1. Ta2NbRe4 (C2/m): DFT-r2SCAN mass density 17.80 g/cc, ⟨dNN⟩ 2.731 angstrom, a-axis lattice constant 9.561 angstrom, b-axis lattice constant 4.459 angstrom, lattice constant c 5.280 angstrom, interaxial angle β in the conventional cell 96.24 deg
2. AgSmSe2 (R-3m, no. 166): PET-OMat-S (machine-learned potential) (remark: without LO-TO splitting) top zone-centre optical mode 156 cm-1
3. SnPt2S2Se4 (P3m1, no. 156): DFT (LDA) DOS within ~0.2 eV of EF 0.115 states/eV per atom
4. delafossite AgAlO2 (R-3m), -1.6% uniaxial strain along [1-100]: DFT-PBEsol elastic strain energy 2.502 meV per atom, uniaxial stress σ (positive in tension) -4.470 GPa